DFT results

Atomic bromine adsorbed on the (111) surface of cubic Cu (Fm-3m, cubic) (unreconstructed, with the A step (close-packed, with a square microfacet), on the vicinal (557) surface with terraces 12.4 Å wide, one Br per 7.6 Å of step, with Br in the terrace's middle, in an fcc hollow, bonded to 3 Cu of the terrace) was studied in GGA-PBEsol, where its perpendicular distance d_⊥ above the bulk-terminated terrace equals 1.96 angstrom and its minimum Br-Cu distance equals 2.46 angstrom.